DFT results

PBEsol gives CeZnMg [No. 194] a computed band gap of 0.00 eV.

HSE06+D3(BJ) predicts that C10H10Fe [P21/c] (at 2 GPa) has a computed band gap of 4.94 eV.

WC gives BiVF₆ [No. 148] (remark: doubtful: it relaxed to a cell whose proportions differ from the given one's by over 8%) a computed band gap of 0.00 eV.

r2SCAN0 predicts that CaCdNb4O12 [C2/m] (-1.5% uniaxial strain along [010]) has a computed band gap of 5.95 eV.

HSE06 gives InGaCrAlO₆ [No. 146] (spin spiral, turn angle 120°) a computed band gap of 4.05 eV.

HSE06 gives FeGaO4 [I41md] (+1.6% biaxial strain in the (001) plane) a computed band gap of 0.47 eV.

PBEsol predicts that MoRuSi [No. 187] has a computed band gap of 0.00 eV.

HSEsol predicts that Sr₂ZnSb₂ [No. 36] has a computed band gap of 0.88 eV.

HSE12s gives VPtGa [No. 63] (-3% uniaxial strain parallel to [010]) a computed band gap of 0.00 eV.

DSH gives Pb₂CdS₃ [No. 139] (+0.5% (110) biaxial strain) a computed band gap of 0.95 eV.

DD-r2SCANH predicts that SnS2 [Fd-3m] (+2.4% shear strain between [001] and [110]) has a computed band gap of 2.33 eV. When unstrained SnS2 (CdI2 type, P-3m1) is measured, the band gap is 2.21 eV (single crystal, 300 K, indirect, allowed transitions, optical absorption).

PBEsol gives Nb2Mo3 [R-3m] a computed band gap of 0.00 eV.